Q: What does DFT-PBEsol give for Be2PN3 (space group Cmc21)?
A: The me* is 0.56 m0.

Task: estimate the rev-vdW-DF2 result for rhombohedral F6InRh (space group R-3).
Answer: me* 2.84 m0

Task: estimate the r²SCAN+D3(BJ)-ATM result for Cs2Na2MgZnO4 (space group C2).
Answer: me* 0.35 m0

Q: What does DFT-r2SCAN give for orthorhombic CdPb2S3 (space group Immm) (remark: doubtful)?
A: The me* is 0.26 m0.

Q: What does mTASK give for trigonal BGaInP3 (space group P3m1)?
A: The me* is 0.20 m0.

Task: estimate the r²SCAN+rVV10 result for tetragonal Ba2Br2FH (space group P-4m2).
Answer: me* 0.53 m0

Q: What does LDA (VWN) give for trigonal BaCa2Te3 (space group P-3m1)?
A: The me* is 0.37 m0.

Q: What does DFT-r2SCAN give for NaPtPO4 (space group I4/mcm) (remark: doubtful)?
A: The me* is 2.01 m0.